Compound; Case; Functional; Remark; ²⁹Si a_iso [MHz]; b(²⁹Si) (A∥ = a + 2b) [MHz]
4H-SiC; pair made of substitutional fluorine on the carbon site and a carbon-on-silicon antisite defect, 4H polytype, charge 0, spin 1/2, on the hexagonal site of Si and the quasi-cubic site of C, about Cs symmetry, nucleus: Si with 4 C at 1.87 to 2.00 Å, 3.22 Å from the atom with the most spin; r2SCAN on HSE06 geometries; the isotropic part lacks core polarization; -81.1; -7.40